crystal; case; functional; remark; result
the gas-phase reaction Al(CH3CH(CH3)O)(CH3)2 + Si(NH2)(OSiH3)3 → Al(NHSi(OSiH3)3)(CH3CH(CH3)O)(CH3) + CH4; "second reactant: a molecular model of an amino group on oxide; surface modeled: silicon oxynitride"; transition-state theory with Eckart tunneling on ωB97M-V//ωB97X-D3(BJ); "not checked against measurements; overstated, as the saddle lies below the reactants"; "log10 of the rate constant in cm³ molecule⁻¹ s⁻¹ (100 °C, high-pressure limit) -19.1; log10 of the rate constant in cm³ molecule⁻¹ s⁻¹ (200 °C, high-pressure limit) -19.0; log10 of the rate constant in cm³ molecule⁻¹ s⁻¹ (300 °C, high-pressure limit) -18.9; log10 of the rate constant in cm³ molecule⁻¹ s⁻¹ (400 °C, high-pressure limit) -18.8"
NH₂* → NH* + H* on Pt(111); -; harmonic transition-state theory on optB88-vdW//rev-vdW-DF2; the same calculation in rev-vdW-DF2 missed its lab check on barriers; "log10 of the forward rate constant in s⁻¹ (200 °C) 1.9; log10 of the forward rate constant in s⁻¹ (300 °C) 3.9; log10 of the forward rate constant in s⁻¹ (400 °C) 5.3; log10 of the backward rate constant in s⁻¹ (300 °C, per site at unit coverages) 2.3"
low-density amorphous InGaZnO₄ (5.53 g/cm³); "O atom (bonded to 1 Ga and 2 Zn; 2.75 Å from the defect) at an O vacancy holding one H (charge +1; as H on metal; the missing O was bonded to 2 In and 1 Zn; nearest metals In at 1.9 Å, In at 2.0 Å, In at 3.2 Å, Zn at 3.4 Å and In at 3.4 Å)"; r2SCAN meta-GGA; "such values missed their lab check; a learned potential made the glass; includes a lasting rearrangement of the glass"; "quadrupole coupling C_Q of ¹⁷O 4.31 MHz; field-gradient asymmetry η 0.57"
surface-hydroxylated bixbyite In₂O₃(111) (3.4 × 10¹⁴ bridging OH/cm²) after HCl uptake of 1.1 × 10¹⁴ cm⁻²; lateral cell area of 1.78 nm²; r2SCAN+rVV10; a rebuilt layer, which a real surface needn't reach; number of broken back bonds in the cell 2